Calculated properties

- hydroxylated m-ZrO2(-111) slab carrying 4.5 bridging OH per nm², reaction O-H* + MoO2Cl2 → O-MoO2Cl* + HCl at a full inhibitor layer of ethanol (bound by EtOH + OH* → C2H5O* + H2O; 4.5 per nm²), less one molecule per cell,, lateral cell area: 1.33 nm²: r2SCAN+rVV10 (remark: not checked against measurements; the separated products may be too high) reaction energy including product desorption, relative to the separated reactants -1.26 eV
- substrate-free ZrO2 film 6 cation layers thick, cut parallel to the (-111) plane of the monoclinic P21/c crystal, Zr-site La doping in the second metal layer, 2 La and 1 vacant O site per 44 Å² of film, uncapped: one-shot HSE06 on r2SCAN+rVV10 orbitals and geometries (remark: not checked against measurements) energy to incorporate lanthanum from hexagonal La2O3 while expelling monoclinic ZrO2 0.634 eV per La